| compound | space group | theory | remark | formation energy [eV/atom] | measured |
|---|---|---|---|---|---|
| SbAlB2P4 | Pm | DFT-PBEsol | - | 0.08 | - |
| cubic perovskite barium metasilicate | Pm-3m, no. 221 | DFT-PBEsol | - | -2.65 | BaSiO3 (P212121): formation enthalpy -1623.6 kJ/mol (298 K) |
| WS3 (tungsten trisulphide) | P21/c, no. 14 | vdW-DF2 | doubtful: it includes the strain energy of another functional's geometry | -0.45 | - |
| BeZnPb2As4 | I-42m | DFT-HSE06 | doubtful: it includes the strain energy of another functional's geometry | -0.09 | - |
| Cd4SnS5 | I4/mmm | rev-vdW-DF2 | - | -0.63 | - |
| Cu2HgSnS2Te2 | Fmm2, no. 42 | DFT (LDA) | - | -0.22 | - |
| TaNb5N10 | Cm, no. 8 | DFT-r2SCAN | - | -1.11 | - |
| Sn4As7N | R3 | PET-OMat-S (machine-learned potential) | - | 0.12 | - |